## Ga atom dissolved interstitially in amorphous Si4O5N2, Fermi level at mid-gap
r²SCAN+rVV10 on r²SCAN geometries results
remark: not checked against measurements; a learned potential made the glass; the cell was lower at charge 0, which isn't counted
equilibrium charge state: 1 e

## dissociative electron attachment to gas-phase SnH3(SiH3) producing SnH3⁻ and SiH3
CCSD(T)//ωB97X-D3(BJ) results
remark: not checked against measurements
thermochemical onset at 0 K: 0.94 eV

## gas-phase reaction Ag(hfac)(vtms) → Ag(hfac) + SiMe3(vinyl), hfac: hexafluoroacetylacetonato, vtms: vinyltrimethylsilane
PBE0-D3(BJ) results
remark: not checked against measurements
bond dissociation energy at 298 K (as an enthalpy): 135.3 kJ/mol
entropy of reaction at 298 K and 1 bar: 183 J/(mol K)

## wurtzite Al0.67Sc0.33N with Hf on 2.08% of the cation sites and C on 2.08% of the anion sites, stress-free, one quasi-random Al31Sc16HfCN47 cell, single domain
DFT (LDA) results
remark: not checked against measurements
piezoelectric coefficient e33: 3.15 C/m²
piezoelectric coefficient e31: -0.84 C/m²
piezoelectric coefficient e15: -0.22 C/m²
effective piezoelectric stress coefficient e31,f of a clamped film: -3.38 C/m²

## acetic acid adsorbed on hydroxylated monoclinic HfO2(001), with 7.6 bridging OH per nm², coverage 0.95 per nm², reacted: split into C2H3O2 (on Hf) and H (on O), 1 O-H bond opened
rev-vdW-DF2//r²SCAN+rVV10 results
remark: not checked against measurements; other products may be lower
E_ads for reactive adsorption from the gas phase (negative if exothermic): -1.47 eV

## initially bare Cu(110), after adsorbing 22.3 F per nm², reaction 1/2 F2(g) → F(surface), 0.72 nm² cell
rev-vdW-DF2//r²SCAN+rVV10 results
remark: r2SCAN+rVV10 missed its lab check; a rebuilt layer, which a real surface needn't reach
average reaction energy from zero to this coverage: -2.56 eV
coverage-averaged reaction energy, 16.7 nm⁻² → this coverage: -2.31 eV

## dissociation of adsorbed Al(N(CH3)2)3F into adsorbed Al(N(CH3)2)3 and F on Al-terminated RuAl(100)
harmonic transition-state theory on rev-vdW-DF2 results
remark: this method missed its lab check on barriers
log₁₀ of the forward rate constant k_f (s⁻¹) at 200 °C: 8.3
log₁₀ of the forward rate constant k_f (s⁻¹) at 300 °C: 9.3
log₁₀ of the forward rate constant k_f (s⁻¹) at 400 °C: 9.9
log10 of the reverse rate constant in s⁻¹ at 300 °C, per site at unit coverages: 9.6

## hexagonal La2O3 in P-3m1, interstitial Si, in the lowest form on its migration path
DFT-HSE06 results
remark: a rival form or path lies close; not checked against measurements
lowest eigenvalue of the elastic dipole tensor in charge state 0 (positive for lattice expansion): 16.5 eV
intermediate eigenvalue of the elastic dipole tensor in charge state 0 (positive for lattice expansion): 21.1 eV
largest eigenvalue of the defect force-dipole tensor at charge 0 (positive when the defect expands the lattice): 28.6 eV